{"formula": "tetragonal ordered Ta2Ge0.5Si0.5", "sg": "P4/mcc", "xc": "r2SCAN", "theoretical bandgap energy [eV]": 0.00}
{"formula": "hexagonal AlAu(0001)", "sg": "P63/mcm", "case": "thickness t = 9.5 Å", "experimental value": "bulk AlAu (phase not stated): band gap 0 eV (metallic, no gap)", "xc": "r2SCAN+SOC", "theoretical bandgap energy [eV]": 0.00}